Q: What does r2SCANh give for Al16Zn15HgO16N16 (Cm)?
A: The magnetization M is 0.00 μB per atom.

Task: estimate the HSE06 hybrid DFT result for CdZnSe2 (cadmium zinc selenide) (P-4m2).
Answer: magnetization M 0.00 μB per atom

Q: What does r2SCAN meta-GGA give for NdBN (Cmcm) (remark: 4f moments left out)?
A: The magnetization M is 0.00 μB per atom.

Q: What does r2SCAN+rVV10 give for La6Sn3O2 (Cmmm) (remark: the magnetic order is undecided)?
A: The magnetization M is 0.25 μB per atom.

Task: estimate the HSE06 hybrid DFT result for Pb15ZnTe16 (lead zinc telluride) (Im-3m).
Answer: magnetization M 0.00 μB per atom

Task: estimate the HSEsol result for Ga2GeTe (I-42d).
Answer: magnetization M 0.00 μB per atom

Q: What does r2SCAN meta-GGA give for intermetallic WMo8 (I4/mmm)?
A: The magnetization M is 0.00 μB per atom.

Q: What does r2SCAN+rVV10 give for Sn3O4 (P21/c)?
A: The magnetization M is 0.00 μB per atom.

Q: What does r2SCAN meta-GGA give for Ac5GaTe4 (actinium gallium telluride) (I4/m)?
A: The magnetization M is 0.00 μB per atom.

Task: estimate the r2SCAN meta-GGA result for Ga3AlO6 (gallium aluminum oxide) (P-1).
Answer: magnetization M 0.00 μB per atom

Q: What does r2SCAN meta-GGA give for PuIr3B2 (plutonium iridium boride) (P6/mmm)?
A: The magnetization M is 0.00 μB per atom.

Q: What does r2SCAN meta-GGA give for BaGa2GeSe6 (P1)?
A: The magnetization M is 0.00 μB per atom.

Task: estimate the r2SCAN+rVV10 result for Zr3PtC (zirconium platinum carbide) (Cmcm).
Answer: magnetization M 0.00 μB per atom

Task: estimate the r2SCAN meta-GGA result for Sr3Zr2O7 (strontium zirconium oxide) (Cmc2_1).
Answer: magnetization M 0.00 μB per atom

Q: What does r2SCAN+rVV10 give for KAlTe2 (C2/c)?
A: The magnetization M is 0.00 μB per atom.

Task: estimate the r2SCAN+rVV10 result for monoclinic lithium metavanadate (C2/c).
Answer: magnetization M 0.00 μB per atom

Q: What does r2SCAN+rVV10 give for Ca3MgO (calcium magnesium oxide) (Pm-3m)?
A: The magnetization M is 0.00 μB per atom.

Task: estimate the r2SCAN meta-GGA result for intermetallic Sc2MnNi3 (P6_3/mmc).
Answer: magnetization M 0.59 μB per atom

Task: estimate the r2SCAN+rVV10 result for Hg2Ge2Sb3P (C2).
Answer: magnetization M 0.00 μB per atom

Q: What does r2SCAN+rVV10 give for Zn2NiB3C16N16 (P3m1)?
A: The magnetization M is 0.00 μB per atom.

Task: estimate the HSE06 hybrid DFT result for BaMg2O3 (barium magnesium oxide) (Cmc2_1).
Answer: magnetization M 0.00 μB per atom

Q: What does optB86b-vdW give for 3R-NbS2 (R3m)?
A: The magnetization M is 0.00 μB per atom.

Task: estimate the r2SCAN meta-GGA result for Ti6Ir7Al16 (Fm-3m).
Answer: magnetization M 0.00 μB per atom

Q: What does r2SCAN meta-GGA give for intermetallic CaMg2Bi2 (P3m1)?
A: The magnetization M is 0.00 μB per atom.